DFT-PBEsol run on Fe7Al2 in P-3m1, +1.2% biaxial strain in the (0001) plane finished: volume = 11.6 A^3/atom
DFT-r2SCAN run on Al3 Co1 Ta2 in R-3m, no. 166, at 10 GPa finished: density of states within about 0.2 eV of the Fermi energy = 0.712 states/eV per atom, isotropically averaged Drude plasma energy = 3.566 eV, in-plane Drude plasma frequency = 3.466 eV, Drude plasma energy ħω_p along the c axis = 3.757 eV, orientation-averaged ρλ product = 13.51 10⁻¹⁶ Ω m², (ρλ)_ab = 14.37 10⁻¹⁶ Ω m²